Simulation summary

crystal  symmetry  theory  remark  net spin moment [μB/atom]
LaAc4Ni2Pd2In  P2/m  DFT-r2SCAN  -  0.00
Na1 O2 Sc2 Sn1  No. 164  DFT-r2SCAN  -  0.00
Ba1 N6 Th5  No. 12  DFT-r2SCAN  -  0.00
Zr3PS4  R-3m  DFT-r2SCAN  -  0.00
B1 In1 O2  No. 164  DFT-r2SCAN  -  0.00
Ce3 O16 P4  No. 2  r2SCAN+U  -  0.00
Al3 La12 N6 Th1  No. 123  DFT-r2SCAN  -  0.00
IrCu3  Pmmn  DFT-r2SCAN  -  0.00
Cu2ZnTiO4  P2/m  DFT-r2SCAN  -  0.00
Ni1 Pb3  No. 62  DFT-r2SCAN  -  0.00
MgSn4Se5  R-3m  r2SCAN+rVV10  -  0.00
Al4 Cu1 Fe3  No. 123  DFT-r2SCAN  -  0.00
As1 Sc2 Si1  No. 63  r2SCAN+rVV10  -  0.00
MnGa3Nb11MoO36  P1  DFT-r2SCAN  the magnetic order is undecided  0.10
Ba7 Bi1 Cu2  No. 36  r2SCAN+rVV10  -  0.00
Ac3 Fe2 Ga2 Nd1 O12  No. 155  DFT-HSE06  4f moments left out  0.00